DFT results

rev-vdW-DF2 gives HBr on unpassivated RuAl(110) (coverage 1.00 per nm², intact) (remark: at best metastable, as a reacted form is lower in r2SCAN+rVV10) a shortest bond from adsorbate Br to surface Ru of 2.65 Å. RPBE predicts that atomic Br adsorbed on Ru(0001), with a quarter layer of O in hcp hollows (2×2) (coverage 0.99 per nm²) has a shortest bond from adsorbate Br to surface Ru of 2.65 Å.